Calculated properties

bond cleavage in HCOOH* yielding COOH* and H* on the (110) facet of Mo after preadsorption of 2.3 C5H4Et per nm², 1.75 nm² surface supercell
functional: r²SCAN+rVV10//rev-vdW-DF2
remark: the same calculation in rev-vdW-DF2 missed its lab check on clean surfaces' barriers; the barrier may be far too high, as the path may not begin at the reactant's lowest pose; any barrier to entering the layer is left out
energy of the transition state relative to the gas-phase reactant: -1.37 eV

reaction Ir(MeCp)(chd)* → Ir(MeCp)* + chd* on Ir(211) precovered with 5.5 H per nm², 1.82 nm² cell, chd: 1,3-cyclohexadiene
functional: RPBE//rev-vdW-DF2
energy of the transition state relative to the gas-phase reactant: 0.03 eV

H loss from Si2H6* to form SiH3SiH2* and H* on the Si-terminated (111) facet of C54-type TiSi2 already bearing 5.9 I adatoms per nm², 1.36 nm² surface supercell
functional: optB88-vdW//rev-vdW-DF2
remark: the same calculation in rev-vdW-DF2 missed its lab check on clean surfaces' barriers; the layer has a lower arrangement that the search missed; the surface itself rearranges; the layer rearranges into a higher form than its reference, and a lower one may exist; any barrier to entering the layer is left out
energy of the transition state relative to the gas-phase reactant: 0.25 eV

the reaction Rh(EtCp)(cod)* → Rh(EtCp)* + cod* on Rh(211), cod: 1,5-cyclooctadiene
functional: optB88-vdW//rev-vdW-DF2
remark: the same calculation in rev-vdW-DF2 missed its lab check; the barrier may be far too high, as the path may not begin at the reactant's lowest pose; DFT didn't follow the whole path
energy of the transition state relative to the gas-phase reactant: -2.72 eV

reaction (CH3)2NNH2* → N(CH3)2* + NH2* on Ru(0001) precovered with 2.9 tmm per nm², 1.02 nm² cell, tmm: trimethylenemethane
functional: rev-vdW-DF2
remark: this method missed its lab check on clean surfaces' barriers; any barrier to entering the layer is left out
energy of the transition state relative to the gas-phase reactant: -0.02 eV

decomposition of Al(CH3)2Cl* to Al(CH3)Cl* + CH3* on I-covered Al/Sc-terminated Al3Sc(111) at 5.2 I/nm², 1.16 nm² surface supercell
functional: rev-vdW-DF2
remark: this method missed its lab check on clean surfaces' barriers; the layer rearranges into a higher form than its reference, and a lower one may exist; any barrier to entering the layer is left out
energy of the transition state relative to the gas-phase reactant: -0.13 eV

reaction Cu(P(CH3)3)(acac)* → Cu(acac)* + P(CH3)3* on Al-terminated θ-CuAl2(001) precovered with 15.9 Al per nm², 1.83 nm² cell, acac: acetylacetonate
functional: RPBE//rev-vdW-DF2
remark: the top lies below the separated reactants or products
energy of the transition state relative to the gas-phase reactant: -0.82 eV

the reaction SiF2I2* → SiF2I* + I* on Co/Si-terminated CoSi2(110)
functional: RPBE//rev-vdW-DF2
energy of the transition state relative to the gas-phase reactant: 0.36 eV

the reaction SiH3N(CH3)2* → SiH2N(CH3)2* + H* on Co/Si-terminated CoSi(100) precovered with 0.6 iPr-dad per nm², 1.56 nm² cell, iPr-dad: 1,4-diisopropyl-1,4-diazabutadiene
functional: r²SCAN+rVV10//rev-vdW-DF2
remark: the same calculation in rev-vdW-DF2 missed its lab check on clean surfaces' barriers; the slab's lower magnetic state isn't used
energy of the transition state relative to the gas-phase reactant: -2.05 eV

reaction Ni(dmap)2* → Ni(CH3N(CH3)CHCH(CH3)O)(dmap)* + H* on Ni/Si-terminated NiSi(111) precovered with 3.9 CH3 per nm², 1.54 nm² cell, dmap: 1-dimethylamino-2-propoxide
functional: RPBE//rev-vdW-DF2
remark: the layer rearranges into a higher form than its reference, and a lower one may exist
energy of the transition state relative to the gas-phase reactant: 2.23 eV

the reaction AlI3* → AlI2* + I* on Al/Ni-terminated NiAl(110) precovered with 3.0 (EtCp) per nm², 1.64 nm² cell
functional: r²SCAN+rVV10//rev-vdW-DF2
remark: the same calculation in rev-vdW-DF2 missed its lab check on clean surfaces' barriers; the saddle has no imaginary mode on a rigid slab; any barrier to entering the layer is left out
energy of the transition state relative to the gas-phase reactant: -0.57 eV

the reaction Ru(tmm)(CO)3* → Ru(tmm)(CO)2* + CO* on Al-terminated RuAl(100) precovered with 14.9 Al per nm², 1.61 nm² cell, tmm: trimethylenemethane
functional: RPBE//rev-vdW-DF2
remark: the saddle has no imaginary mode on a rigid slab; the surface itself rearranges; the layer is metastable; the top lies below the separated reactants or products
energy of the transition state relative to the gas-phase reactant: 0.40 eV

the reaction Ti(N(CH3)2)2Cl2* → Ti(CH3NCH2)(N(CH3)2)Cl2* + H* on Al-terminated γ-TiAl(110) precovered with 7.3 Cl per nm², 1.37 nm² cell
functional: rev-vdW-DF2
remark: this method missed its lab check on clean surfaces' barriers; the layer has a lower arrangement that the search missed; the barrier may be too high, as the path starts above the reactants' lowest state; the surface itself rearranges; counts from the reactant's rearranged layer; the top may be too high, as its layer is in a higher form than the reactant's; the search may have missed a lower arrangement of the layer; may include a further rebuilding of the surface; the layer is metastable; the barrier may be too low, as DFT didn't follow the whole path; any barrier to entering the layer is left out
energy of the transition state relative to the gas-phase reactant: 0.06 eV

splitting of surface-bound SiCl2 into adsorbed SiCl and one chlorine adatom on the silicon-terminated (110) face of Mo3Si precovered with 14.8 fluorine atoms per square nanometer, 1.35 nm² surface supercell
functional: r²SCAN+rVV10//rev-vdW-DF2
remark: the same calculation in rev-vdW-DF2 missed its lab check on clean surfaces' barriers; the layer has a lower arrangement that the search missed; the barrier may be too high, as the path starts above the reactants' lowest state; the surface itself rearranges; counts from the reactant's rearranged layer; the top may be too high, as its layer is in a higher form than the reactant's; may include a further rebuilding of the surface; any barrier to entering the layer is left out; only an estimate, as no saddle converged
energy of the transition state relative to the gas-phase reactant: -0.88 eV

surface reaction MoI4* → MoI3* + I* on silicon-terminated tetragonal MoSi2(112) precovered with 6.5 CH3/nm², 1.24 nm² surface supercell
functional: r²SCAN+rVV10//rev-vdW-DF2
remark: the same calculation in rev-vdW-DF2 missed its lab check on clean surfaces' barriers; the layer has a lower arrangement that the search missed; the barrier may be far too high, as the path may not begin at the reactant's lowest pose; the surface itself rearranges; the layer rearranges into a higher form than its reference, and a lower one may exist; close to its periodic image, so may depend on the cell's size; may include a further rebuilding of the surface; getting through the layer probably has a higher barrier
energy of the transition state relative to the gas-phase reactant: 0.61 eV

reaction Si2Cl6* → 2 SiCl3* on Si-terminated IrSi(011) (axes b < a < c) precovered with 2.5 CH2CHCH2 per nm², 1.57 nm² surface supercell
functional: RPBE//rev-vdW-DF2
remark: the barrier may be too high, as the path starts above the reactants' lowest state; the barrier may be too low, as DFT didn't follow the whole path
energy of the transition state relative to the gas-phase reactant: 3.64 eV